Simulation summary

* amorphous ternary oxide containing indium and zinc in a mole ratio of 1 to 3, Zn atom (bonded to 5 O; 3.90 Å from the defect) at an O vacancy (charge 0; the missing O was bonded to 1 In and 3 Zn; nearest metals Zn at 1.6 Å, Zn at 1.8 Å, In at 1.9 Å, Zn at 3.1 Å and Zn at 3.2 Å): HSE06 on r2SCAN geometries (remark: such values missed their lab check; a learned potential made the glass; it may ionize in a larger cell) ⁶⁷Zn NQCC (C_Q) -16.9 MHz
* In-Ga-Zn oxide (amorphous, 2:1:3 metal atomic ratio), Zn atom (bonded to 5 O at 1.94 to 2.24 Å), quenched structure 2, no defects: HSE06 on r2SCAN geometries (remark: such values missed their lab check; a learned potential made the glass; the sign means little, as η is near 1) ⁶⁷Zn NQCC (C_Q) 15.1 MHz
* amorphous InGaZnO4 of low density (5.53 g/cm³), Zn atom (neighbours O at 1.91, 1.97, 1.97 and 2.07 Å; nearest metal In at 2.93 Å; 2.52 Å from the defect) at interstitial H (charge +1; as a hydroxyl; nearest metals Zn at 2.5 Å, Ga at 2.7 Å, In at 2.8 Å, Zn at 2.9 Å and Zn at 3.0 Å): LAK on r2SCAN geometries (remark: such values missed their lab check; a learned potential made the glass) ⁶⁷Zn NQCC (C_Q) 22.6 MHz, asymmetry parameter of the nuclear quadrupole interaction 0.43
* In-Ga-Zn oxide (amorphous, 1:1:2 metal atomic ratio), Zn atom (bonded to 3 O and 1 H; to 4 O without the defect; 1.71 Å from the defect) at an O vacancy holding one H (charge -1; as H on metal; the missing O was bonded to 1 Ga and 2 Zn; nearest metals Ga at 1.8 Å, Zn at 2.0 Å, Zn at 2.6 Å, Zn at 3.2 Å and Zn at 3.7 Å): r2SCAN (remark: such values missed their lab check; a learned potential made the glass; it may ionize in a larger cell; metals trap two of the electrons, and in HSE06 such forms are almost never as stable as charge +1; includes a lasting rearrangement of the glass) ⁶⁷Zn NQCC (C_Q) -22.3 MHz, asymmetry parameter of the nuclear quadrupole interaction 0.67
* amorphous ternary oxide containing gallium and zinc in a mole ratio of 1 to 5, Zn atom (bonded to 4 O; 3.66 Å from the defect) at interstitial H (charge -1; as a hydroxyl; nearest metals Zn at 2.3 Å, Zn at 2.4 Å, Ga at 2.5 Å, Zn at 2.5 Å and Zn at 2.6 Å): LAK on r2SCAN geometries (remark: such values missed their lab check; a learned potential made the glass; it may ionize in a larger cell; metals trap two of the electrons, and in HSE06 such forms are almost never as stable as charge +1; includes a lasting rearrangement of the glass) ⁶⁷Zn NQCC (C_Q) 29.7 MHz
* amorphous In-Ga-Zn oxide (In:Ga:Zn = 2:1:2), Zn atom (bonded to 4 O; 1.78 Å from the defect) at an O vacancy (charge +2; the missing O was bonded to 2 In and 2 Zn; nearest metals Zn at 1.8 Å, In at 2.3 Å, Zn at 2.9 Å, In at 2.9 Å and Zn at 3.2 Å): HSE06 on r2SCAN geometries (remark: such values missed their lab check; a learned potential made the glass) ⁶⁷Zn NQCC (C_Q) 30.2 MHz
* amorphous In-Ga-Zn oxide (In:Ga:Zn = 3:1:2), Zn atom (bonded to 4 O; 3.92 Å from the defect) at an O vacancy holding one H (charge +1; as H on metal; the missing O was bonded to 3 In and 1 Zn; nearest metals Zn at 1.7 Å, In at 2.2 Å, In at 2.5 Å, In at 2.6 Å and In at 3.4 Å): HSE06 on r2SCAN geometries (remark: such values missed their lab check; a learned potential made the glass; includes a lasting rearrangement of the glass) ⁶⁷Zn NQCC (C_Q) -14.8 MHz
* In-Ga-Zn oxide (amorphous, 2:1:1 metal atomic ratio), Zn atom (bonded to 4 O; 2.15 Å from the defect) at an O vacancy holding one H (charge -1; as H on metal; the missing O was bonded to 1 Ga and 2 Zn; nearest metals Zn at 1.6 Å, Ga at 1.6 Å, Zn at 2.2 Å, Zn at 2.6 Å and In at 3.3 Å): HSE06 on r2SCAN geometries (remark: such values missed their lab check; a learned potential made the glass; the structure isn't a minimum in HSE06; it may ionize in a larger cell; metals trap two of the electrons, and in HSE06 such forms are almost never as stable as charge +1) ⁶⁷Zn NQCC (C_Q) -29.0 MHz